Computed values

With PBEsol, we obtain for the band of the Si-O stretch of O bonded to Hf and Si (mixed with the Hf-O stretch of O bonded to Hf and Si; one mode per cell) at the reacting site after the step O-H* + HfI4 → O-HfI3* + HI on hydroxylated (101) face of α-cristobalite SiO₂ with 4.9 OH nm⁻² present as single silanols (simulation cell of 1.6 nm²) (remark: not checked against measurements; the product may have lower forms; rough, from few k-points) an infrared band strength per cell, summed over the two in-plane axes of 250 km/mol.